DFT results

L10 MnGa (space group P4/mmm), (101) surface, 10.9 Å film / GGA-PBE / work function φ 4.52 eV